Computed values

| Formula | Symmetry | System | Functional | Result |
|---|---|---|---|---|
| TaNb₃Se₈ | P2/m, monoclinic | +1.5% axial strain along [100] at fixed cross-section | GFN1-xTB (tight binding) | density of electronic states g(E) within roughly 0.4 eV on either side of the Fermi level 1.260 states/eV per atom; energy relative to the unstrained structure 2.080 meV/atom; applied uniaxial stress (σ > 0 for tension) 2.070 GPa |
| Ta₂WC₃ | C2/m, monoclinic | - | PBEsol | density of electronic states g(E) within roughly 0.4 eV on either side of the Fermi level 0.361 states/eV per atom; Hill shear modulus 226.3 GPa; E_Hill 561.3 GPa |